Computed values

formula	symmetry	system	functional	remark	result
orthorhombic BeN2Si	-	H_i defect	BEEF-vdW	in a cell of 32 atoms	E_b of one added H atom -3.60 eV; relaxation volume Ω_rel of an interstitial hydrogen atom 2.6 Å3
Ca3Zn4Ga7	Immm	interstitial H	r²SCAN	-	E_b of one added H atom -0.21 eV; relaxation volume Ω_rel of an interstitial hydrogen atom 5.8 Å3; H-induced change in net cell magnetic moment (one atom added) 0.00 μ_B
purple plague (Al2Au)	-	H_i defect	r²SCAN	-	E_b of one added H atom -0.98 eV; relaxation volume Ω_rel of an interstitial hydrogen atom 4.9 Å3; H-induced change in net cell magnetic moment (one atom added) 0.00 μ_B
AlLi3Sb2	Cmce	H_i defect	r2SCAN+rVV10	-	E_b of one added H atom -1.36 eV; relaxation volume Ω_rel of an interstitial hydrogen atom 9.3 Å3; H-induced change in net cell magnetic moment (one atom added) 0.36 μ_B
Li2YPd2	P4/mmm	interstitial H	r²SCAN	-	E_b of one added H atom 0.36 eV; relaxation volume Ω_rel of an interstitial hydrogen atom 4.3 Å3; H-induced change in net cell magnetic moment (one atom added) 0.00 μ_B
AlCoGa4Ti	P4/mmm	H_i defect	r²SCAN	-	E_b of one added H atom -0.85 eV; relaxation volume Ω_rel of an interstitial hydrogen atom 3.3 Å3; H-induced change in net cell magnetic moment (one atom added) 0.00 μ_B
Hf3TaMo4C8	P63/mmc	interstitial H	r²SCAN	-	E_b of one added H atom -1.94 eV; relaxation volume Ω_rel of an interstitial hydrogen atom 2.6 Å3; H-induced change in net cell magnetic moment (one atom added) 0.00 μ_B
B2NiTa	I4_1/amd	H_i defect	r²SCAN	-	E_b of one added H atom -1.14 eV; relaxation volume Ω_rel of an interstitial hydrogen atom 2.4 Å3; H-induced change in net cell magnetic moment (one atom added) 0.08 μ_B
NaCl-type AsEr	-	H_i defect	r²SCAN	4f moments left out	E_b of one added H atom -0.97 eV; relaxation volume Ω_rel of an interstitial hydrogen atom 1.1 Å3; H-induced change in net cell magnetic moment (one atom added) 0.00 μ_B
Ni3Sn	P6_3/mmc	H_i defect	r²SCAN	-	E_b of one added H atom 0.22 eV; relaxation volume Ω_rel of an interstitial hydrogen atom 1.9 Å3; H-induced change in net cell magnetic moment (one atom added) 0.00 μ_B
Mg3FeO4	Pm-3m	interstitial H	r2SCAN+U	-	E_b of one added H atom -3.04 eV; relaxation volume Ω_rel of an interstitial hydrogen atom 6.0 Å3; H-induced change in net cell magnetic moment (one atom added) 1 μ_B
Ga5In7Sn3Zr5	F222	H_i defect	LDA	-	E_b of one added H atom -0.50 eV; relaxation volume Ω_rel of an interstitial hydrogen atom 3.7 Å3; H-induced change in net cell magnetic moment (one atom added) 0.00 μ_B